Si2C3 (space group Cm), neutral Si vacancy (site 4 of 4), 50-atom cell by PBEsol → total magnetic moment per cell 0.000 μ_B, highest spin magnetic moment among all atomic sites 0.153 μ_B